Crystal  Symmetry  System  Theory  Remark  Result
orthorhombic copper germanate  Pmma  uniaxial [010] strain of -1.5%, laterally clamped  rVV10  not the ground state  lowest optical phonon at the zone centre (negative if imaginary) 62.68 cm⁻¹
IrCu  P4mm  -  GGA-PBEsol  -  lowest optical phonon at the zone centre (negative if imaginary) 65.28 cm⁻¹; resistivity from phonons at 300 K (in the basal plane) 14.66 μΩ cm; resistivity from phonons at 300 K (along c) 23.86 μΩ cm; electron-phonon coupling constant λ 0.325; electrons' mean free path at 300 K 6.022 nm
trigonal Ga<sub>2</sub>AlNP<sub>2</sub>  P3m1  under biaxial strain of +2% in the (0001) plane  r²SCAN  -  lowest optical phonon at the zone centre (negative if imaginary) 73.76 cm⁻¹
trigonal ordered HgS<sub>0.25</sub>Se<sub>0.25</sub>Te<sub>0.5</sub>  P3m1  -  SevenNet-l3i5 (machine-learned potential)  -  lowest optical phonon at the zone centre (negative if imaginary) 16.93 cm⁻¹